Computed values

La2Ni9Ge [Cmmm] / DFT (r2SCAN) / minimum Ni–Ni interatomic distance: 2.43 angstrom / shortest Ni–Ge bond length: 2.46 angstrom / shortest La–Ni bond length: 2.83 angstrom